Computed values

Within LDA on r2SCAN+rVV10 geometries, an isolated slab with 8 metal-atom layers built from bulk Fm-3m HfO2 in the (110) orientation (with 2 H2O taken up on each face per 36 Å² cell) (remark: not checked against measurements; the film left that phase as it relaxed, and what it became depends on the search) is found to have a surface excess energy per unit area relative to the parent crystal and gaseous H2O at 0 K, averaged over both sides of -0.461 J/m2 and an energy with respect to the bulk monoclinic (P21/c) phase and isolated H2O at 0 K of 36.8 meV per cation.

a substrate-free Hf0.5Zr0.5O2 film 7 cation layers thick, cut parallel to the (100) plane of the tetragonal P42/nmc crystal (indexed on a 3.6 × 3.6 × 5.2 Å cell, Hf and Zr in alternate planes, bare) was studied in r2SCAN on r2SCAN+rVV10 geometries (remark: not checked against measurements; the film left that phase as it relaxed, and what it became depends on the search), where its slab energy in excess of the bulk crystal divided by the total area of both surfaces equals 1.533 J/m2, its relative energy with the bulk monoclinic (P21/c) phase set to zero equals 620.8 meV per cation and its absolute value of the vacuum-level discontinuity across the film equals 0.00 eV.